Simulation summary

## Ga3≡N• dangling bond near the SiO2/polar Al0.25Ga0.75N interfaces, 0.9 Å into the Al0.25Ga0.75N from interface 2, the N face, (000-1), of Al0.25Ga0.75N against SiO2, total charge 0, reaction: N-H + H′2 → N-H′ + HH′
r²SCAN + transition-state theory with a kT/h prefactor results
remark: one path at one site in one model; not checked against measurements
log10(kf/s⁻¹) with zero-point energy correction at 125 °C: -18.8
log10(kf/s⁻¹) with zero-point energy correction at 400 °C: -5.6
base-10 logarithm of the reverse rate constant (s⁻¹) including zero-point energy at 125 °C: -18.8
base-10 logarithm of the reverse rate constant (s⁻¹) including zero-point energy at 400 °C: -5.6

## the reaction Ni(EtCp)2* → Ni(EtCp)* + (EtCp)* on Ni/Si-terminated NiSi(111) precovered with 2.6 H per nm², 1.54 nm² cell
harmonic transition-state theory on r²SCAN+rVV10//rev-vdW-DF2 results
remark: the same calculation in rev-vdW-DF2 missed its lab check on clean surfaces' barriers; any barrier to entering the layer is left out; DFT didn't follow the whole path; may be too fast, as any rise to the separated fragments isn't counted
log10(reaction probability per collision from the gas) at 300 °C, site blocking by the layer ignored: -3.9

## extra Sc atom in OSG (SiCOH) with a methyl group on every Si, charge state 0, averaged over the lowest-energy site in each cell
PBEsol on r²SCAN geometries results
remark: not checked against measurements; the glass is a bond-switching model
insertion energy relative to bulk Sc: 1.48 eV
solution energy relative to a free Sc atom: -3.06 eV

## wet chemical oxidation of the Si-Si bond of SiH2(SiH3)-SiH3 (Si cluster model) with aqueous H2O2, 1 M etchant, +4 explicit H2O, multi-step oxidation
LC-ωPBE-D3(BJ)/SMD//B3LYP-D4 results
remark: this method missed its lab check; the change with temperature is unreliable
lg(k/s⁻¹) per bond from Eyring theory at 80 °C and c(etchant) = 1 mol/L: -8.5

## cubic yttrium sesquioxide, hydrogen–hafnium defect pair (H_i–Hf_Y), charge +1, spin 1/2, on the Y site with 6 O at a mean 2.28 Å, about C1 symmetry, nucleus: Hf with 6 O at 2.11 to 2.12 Å, part of the defect, 4.42 Å from the atom with the most spin
hybrid DFT (HSE06) results
remark: this charge is never the stable one; the isotropic part lacks core polarization
isotropic hyperfine coupling constant of ¹⁷⁷Hf: 5.19 MHz
¹⁷⁷Hf anisotropic hyperfine parameter b (A∥ = a + 2b): 0.58 MHz

## niobium diboride (NbB2) [P6/mmm, no. 191], Mo_i diffusion
optB86b-vdW on r²SCAN geometries results
remark: not checked against measurements
barrier to migration parallel to the (001) plane: 2.10 eV
barrier to long-range 3D migration: 2.38 eV
highest saddle-point energy along the Mo diffusion path relative to bulk Mo: 11.60 eV
energy of the true interstitial relative to the lowest-energy configuration, in which it occupies a host site: 1.65 eV
interstitial migration energy Em along a path that never takes a substitutional site: 0.45 eV

## Pca2₁ ZrO2 with an uncompensated oxygen-vacancy concentration of 1.56% of the O sublattice, (001)-oriented film under -2% in-plane biaxial strain, Zr32O63 cell, homogeneous switching through the tetragonal structure
r²SCAN+rVV10 results
remark: this method missed its lab check; real films switch at far lower fields
intrinsic coercive field for forward switching, from the steepest slope of the energy path: 11.4 MV/cm
intrinsic coercive field from the maximum slope of the switching path, backward: 11.4 MV/cm

## amorphous oxide with a metal composition of In:Ga:Zn = 2:1:3, O atom (neighbours Ga at 1.92 Å (which has 4 O), In at 2.19 Å (6 O), In at 2.21 Å (5 O), In at 2.43 Å (6 O); 2.69 Å from the defect) at an O vacancy (charge +2; the missing O was bonded to 3 In and 1 Zn; nearest metals In at 2.2 Å, Zn at 2.4 Å, In at 2.4 Å, In at 2.5 Å and Zn at 2.8 Å), 1 eV line broadening, absolute energy scale set by the measured peak of ZnO
r²SCAN with half a core hole results
remark: not checked against measurements; a learned potential made the glass
X-ray absorption cross-section σ at O K-edge peak 1 of 2: 1.41 Mb
O K-edge absorption cross section at the 2nd of 2 peaks: 0.91 Mb

## zincblende gallium monophosphide [F-43m, no. 216], vacancy–oxygen defect pair (VGa–OP), charge 0, spin 1, about C3v symmetry, nucleus: P with 4 Ga at 2.36 to 2.39 Å, 3.93 Å from the atom with the most spin, mean of 6 alike
r²SCAN on HSE06 geometries results
remark: the isotropic part lacks core polarization
³¹P isotropic hyperfine interaction a_iso: 18.0 MHz
dipolar ³¹P hyperfine coupling T (A∥ = A_iso + 2T): 8.19 MHz

## indium zinc oxide (amorphous, 1 In per 5 Zn), metal with a share of the trapped electrons at interstitial H (charge -1; with two electrons trapped on metals)
HSE06 ΔSCF on r²SCAN geometries results
remark: not checked against measurements; a learned potential made the glass; without the cell's charged background, about 0.2 eV higher per unit of positive charge; most sites may ionize in a larger cell; some sites include a lasting rearrangement of the glass; most sites are probably less stable than at charge +1
avg. ΔBE(Zn 2p) (30 Zn sites, vs. mean Zn BE of the defect-free film): -0.05 eV
Zn 2p BE shift vs. the defect-free film's Zn mean (lowest of 30 Zn sites): -0.62 eV
highest Zn 2p core-level shift among 30 Zn sites, relative to the mean Zn 2p binding energy of the defect-free film: 0.73 eV
mean Zn 2p core-level binding-energy shift over the 6 sites bonded to 2 O (relative to the Zn mean in the defect-free film): 0.35 eV
mean Zn 2p core-level binding-energy shift over the 24 sites bonded to 3 O (relative to the Zn mean in the defect-free film): -0.15 eV

## amorphous oxide with a metal composition of In:Ga:Zn = 4:1:1, O atom (bonded to 3 In; 3.49 Å from the defect) at interstitial H (charge +1; as a hydroxyl; nearest metals In at 2.6 Å, In at 2.7 Å, In at 2.7 Å, In at 3.0 Å and In at 3.1 Å)
DFT (r2SCAN) results
remark: such values missed their lab check; a learned potential made the glass
nuclear quadrupole coupling constant C_Q of ¹⁷O: 3.45 MHz
electric field gradient asymmetry parameter: 0.57

## indium zinc oxide (amorphous, 1 In per 2 Zn), without defects
HSE06 ΔSCF on r²SCAN geometries results
remark: such values missed their lab check; a learned potential made the glass
shift in mean EB(O 1s) − EB(Zn 2p) with respect to crystalline ZnO, largest of 7 quenched samples: -0.40 eV
between-sample variability (1 s.d.) of the shift in the mean O 1s binding energy referenced to Zn 2p, for 7 quenched samples: 0.07 eV

## bare β-Si3N4(10-10), O atom (bonded to O, and to Si of the surface; one of 2 alike) of intact adsorbed O3, coverage 0.76 per nm²
r²SCAN on r²SCAN+rVV10 geometries results
remark: a bond of the surface opens; less sure, as electrons probably drifted into a level that the hole pulls down
final-state partial charge on O from Bader analysis, including the charge of the core hole: -0.45 e
Bader electron gain ΔN of the adsorbate in response to core ionization (overestimates the transferred charge): 0.35

## gallium zinc oxide (amorphous, 1 Ga per 2 Zn), O atom (bonded to 4 Zn at 1.91 to 1.99 Å), quenched structure 3, no defects
r²SCAN with semicore states results
remark: such values missed their lab check; a learned potential made the glass
nuclear quadrupole coupling constant C_Q of ¹⁷O: 1.58 MHz

## the aqueous cleavage of the Si-N bond of Si(NHSiH3)2(NH2)-NH2 (a cluster model of silicon nitride) by water (helped by NH3), 3 further explicit waters, etchant at 1 mol/L, associative path
ωB97M-V/SMD//B3LYP-D4 results
remark: this method missed its lab check; ωB97M-V's Si-N barriers are far below those from measured etch rates
Gibbs free energy barrier at 25 °C (largest rise from the reactants or any preceding minimum): 72.3 kJ mol⁻¹
lg(k/s⁻¹) per bond from Eyring theory at 25 °C and c(etchant) = 1 mol/L: 0.1
log k2 (Eyring, per bond, k2 in M⁻¹ s⁻¹, 25 °C, infinite dilution): 0.1

## cross-layer V_S–Se_S complex in freestanding single-layer 2H-MoS2
rev-vdW-DF2 results
remark: not checked against measurements
binding energy Eb (> 0 is attractive) for neutral pair from neutral constituents: -0.08 eV

## hydroxylated α-Al2O3(0001), with 15.3 bridging OH per nm², band of the O-H stretch of hydrogen-bonded OH bonded to two Al and Ru (the higher in wavenumber of 2 such; one mode per cell) at the reacting site after the step O-H* + RuCp2 → O-Ru(C5H5)* + CpH, 1.4 nm² cell
DFT-PBEsol results
remark: not checked against measurements; the product may have lower forms; rough, from few k-points
IR band intensity per simulation cell (sum over both field directions parallel to the surface): 690 km/mol

## fluorinated monoclinic HfO2(001), with 7.6 bridging F per nm², Cl atom (bonded to Ti, and to Hf of the surface; one of 2 alike) of intact adsorbed TiCl4, coverage 0.95 per nm²
PBEsol ΔSCF on r²SCAN+rVV10 geometries results
remark: not checked against measurements; one of several forms of this termination; the surface is metastable, as it has a lower form
chemical shift ΔEb of the chlorine 2p3/2 binding energy relative to chlorine bonded to titanium in TiCl4 vapour: -1.46 eV

## Si–O bond cleavage in Si(OSiH3)3-OH (a cluster model of SiO2) by aqueous F⁻ in the presence of NH4⁺, with 3 extra water molecules treated explicitly, 1 mol L⁻¹ preassembled etchant, via an associative pathway
ωB97M-V/C-PCM//B3LYP-D4 results
remark: this method missed its lab check
Gibbs free energy barrier at 25 °C (largest rise from the reactants or any preceding minimum): 54.5 kJ mol⁻¹
log10(k_Eyring/s⁻¹) per bond at 25 °C with 1 mol/L pre-associated etchant: 3.2

## Pmc21 MgZnO2 doped with 1.3×10^21 cm^-3 Ce on Zn sites (6.25% substitution), ordered alloy, neutral dopants in a periodic supercell, undoped r2SCAN lattice parameters, without SOC
HSE06 on r²SCAN geometries results
remark: not checked against measurements
mean energy of the majority-spin Ce f level in the conduction band (above the valence band edge): 6.31 eV
bottom of the majority-spin Ce f level in the conduction band (above the valence band edge): 6.06 eV
top of the majority-spin Ce f level in the conduction band (above the valence band edge): 6.46 eV
filling of the majority-spin Ce f level in the conduction band: 0.0 %
share on Ce of the majority-spin Ce f level in the conduction band: 35 %

## amorphous ZrO2/amorphous Al2O3 heterostructure, O atom (bonded to 2 Zr at 1.97 to 2.00 Å with an angle of 142°; 5.4 Å from the defect's centre; 5.1 Å into the amorphous ZrO2 from the other interface) at an O vacancy (charge 0; 1.8 Å into the amorphous ZrO2 from the interface) in a stack
PBEsol ΔSCF on HSE06 geometries results
remark: atoms' shifts narrowly missed their lab check; one small model of the interface
O 1s chemical shift relative to the same atom in the absence of the defect: -0.07 eV
initial-state contribution to the O 1s core-level shift relative to the same atom without the defect: -0.02 eV
contribution of final-state screening to the oxygen 1s XPS shift compared with the same atom without the defect: -0.05 eV

## wurtzite ZnO with Mn replacing Zn at the 180° domain wall on (21-30), kinked IDB*, kink spacing 2½ cells, migrating by kink motion, charge state 0, one defect per 89 Å² of wall
LDA on r²SCAN+rVV10 geometries results
remark: not checked against measurements
domain-wall step barrier through the defect, easier direction: 0.490 eV
energy barrier for the domain wall to step through the defect in the harder direction: 0.490 eV
highest overall energy barrier for domain-wall motion past the defect in the easier direction: 0.546 eV
overall energy barrier for the domain wall to pass the defect, harder direction: 0.562 eV
clean-wall barrier for an equal wall area: 0.524 eV

## elemental silicon-I, antimony–arsenic defect pair (SbSi–AsSi), total magnetic moment 1 μB for q = +1 and 0 μB for q = 0
HISS results
remark: it has rearranged away from the named sites; the pair isn't bound at some charges; one vibration describes it poorly; such values missed their lab check
Huang–Rhys factor in charge state +1, starting from the geometry of charge state 0: 58
effective phonon frequency ħΩ for charge state +1 in the +1/0 configuration coordinate diagram: 13 meV
effective phonon frequency ħΩ for charge state 0 in the +1/0 configuration coordinate diagram: 14 meV
emission bandwidth at 0 K for hole capture by a center of charge 0: 0.16 eV

## MgO [Fm-3m], Ga on Mg's site next to Na on Mg's site, charge -1, spin 1/2, about C2v symmetry, nucleus: Mg with 6 O at 2.07 to 2.14 Å, 4.15 Å from the atom with the most spin, mean of 2 alike
hybrid DFT (HSE06) results
remark: this charge is never the stable one; the isotropic part lacks core polarization
²⁵Mg isotropic hyperfine coupling constant: -6.76 MHz
²⁵Mg axial hyperfine parameter b (A∥ = a + 2b): -0.31 MHz

## tantalum heminitride (Ta2N) [P-3m1, no. 164], freestanding 0.47-nm-thick (01-11)-oriented thin film, 6 atomic layers thick, Ta surface and N subsurface layers on each side, 0.18 Å apart before relaxation
RPBE on rescaled r²SCAN geometries results
g(EF), electronic density of states per atom at the Fermi level: 0.650 states/(eV atom)

## osmium (Os) [P6_3/mmc, no. 194], freestanding 0.65-nm-thick (0001)-oriented thin film, 3 atomic layers thick, top surface covered by an ordered oxygen overlayer at 7.7 atoms nm⁻²
DFT (r2SCAN) results
vertical distance of oxygen above the slab's uppermost atom: 1.21 Å
d_min(O_ads–Os): 2.03 Å

## tin(IV) oxide (SnO2) [P4_2/mnm, no. 136], rutile-type, pulled along [110] with all other stress components at zero
DFT (r2SCAN) results
remark: past the first instability in r2SCAN
min. phonon freq. (10% tensile strain, small-supercell q-points, excl. Γ acoustic modes, imaginary if < 0): -2.66 THz
min. phonon freq. (12.5% tensile strain, small-supercell q-points, excl. Γ acoustic modes, imaginary if < 0): -3.96 THz

## conversion of SiF3(Si(GeH3)(SiH3)2) and H2O into SiF3(OH) and SiH(GeH3)(SiH3)2 in water, purely implicit solvation in pure water, undissociated molecules at 1 M
r²SCAN-D4/SMD//B3LYP-D4 results
remark: checked against only a few measurements
free-energy change ΔG from reactants to products at 25 °C: -102.7 kJ mol⁻¹

## the intermediate in the aqueous cleavage of the Ge-O bond of Ge(SiH3)3-OH (a cluster model of SiGe) by OH⁻, 3 further explicit waters, etchant at 1 mol/L, associative path; at this point: adduct
B3LYP-D4/C-PCM results
Ge–O(leaving group) distance: 2.231 Å

## uncoated beta-Ga2O3(010), ordered monolayer of the thiol C10H5F17S (R-SH → RS* + H*, R = 1H,1H,2H,2H-perfluorodecyl, H* on a surface anion), packing density 1.46 molecules/nm², 1 per supercell
rev-vdW-DF2 results
remark: this kind of calculation missed its lab check; such changes were mostly too negative
ΔΦ (vacuum level shift, no band bending): -0.93 eV

## single Re atom on freestanding monolayer 1H-MoTe2 with an O_Te substitutional defect in the upper face
rev-vdW-DF2 on r²SCAN+rVV10 geometries results
remark: not checked against measurements; leaving the opening costs more
penetration barrier from above, relative to the landing site: 1.14 eV
penetration barrier from below, relative to the landing site: 0.13 eV

## AB-type thermal ALD of MoSi2 on silicon-terminated hexagonal MoSi2(10-11) (A = MoCl5, B = SiH2I2), doses: 10 Pa for 2 s then 100 Pa for 10 s, with 5 s purges
a mean-field microkinetic model on RPBE//rev-vdW-DF2 (worse than guessing on published processes) results
remark: this model missed its lab check; some by-products' volatility is assumed; saturation is unsure, as dense layers rebuild the surface; no growth of MoSi2; that may be false, as this functional puts deposition too far uphill
net Mo gain per ALD cycle at a substrate temperature of 100 °C: -0.018 atoms/nm²
net Si gain per ALD cycle at a substrate temperature of 100 °C: -0.036 atoms/nm²
net Mo gain per ALD cycle at a substrate temperature of 200 °C: -0.028 atoms/nm²
net Si gain per ALD cycle at a substrate temperature of 200 °C: -0.057 atoms/nm²